Calculated properties

AlZnPtSr [R3m, No. 160] | r2SCAN | Zn quadrupolar coupling constant CQ (absolute value): 27.9 MHz | highest Zn NQR frequency: 8.37 MHz | zz component of the Al electric-field-gradient tensor in its principal axis system: 5.00 ×10²¹ V/m² | electric field gradient asymmetry η at the aluminum nucleus: 0.00 | Al quadrupolar coupling constant CQ (absolute value): 17.7 MHz | highest Al NQR frequency: 5.31 MHz
Sn2CuHf6 [P-62m, No. 189] | r2SCAN | N(EF) with SOC: 0.70 per eV per atom